First-principles data

1. (001)-oriented PbFCl-type bismuth oxybromide surface: r2SCAN+rVV10 γ_surf 0.16 J/m^2
2. (001)-oriented CsRu4As3 surface [No. 123]: r2SCAN+rVV10 γ_surf 0.49 J/m^2
3. (001)-oriented CsCaAl4Ge4 surface [No. 123]: PBE γ_surf 0.18 J/m^2
4. (010)-oriented aluminum oxyfluoride surface [No. 31]: r²SCAN γ_surf 0.51 J/m^2
5. (001)-oriented Th5GeS4 surface [No. 139]: PBE γ_surf 0.80 J/m^2
6. (110)-oriented TaMo surface [No. 221]: r2SCAN+rVV10 γ_surf 3.22 J/m^2
7. Au2ZrGa [Fm-3m], (211) surface: r²SCAN γ_surf 1.09 J/m^2
8. (101)-oriented ZnMo2S7 surface [No. 113]: r2SCAN+rVV10 (remark: perhaps lowered by a distortion) γ_surf 0.17 J/m^2